Simulation summary

trigonal Tl2TeO6 (space group P321) | HSE06 | calculated least direct gap 1.04 eV